Simulation summary

Crystal	Space group	Theory	Result
MgFe3(PO4)3	P1	r2SCAN+U	elastic constant C24 -9.1 GPa; elastic constant C25 10.6 GPa; elastic constant C26 4.0 GPa; elastic constant C34 -13.8 GPa; elastic constant C35 8.3 GPa; elastic constant C36 3.3 GPa
Zr₂TiSe₆	C2/m	r2SCAN+rVV10	elastic constant C44 36.5 GPa; elastic constant C55 25.6 GPa; elastic constant C66 22.0 GPa; elastic constant C15 4.1 GPa; elastic constant C25 8.5 GPa; elastic constant C35 27.7 GPa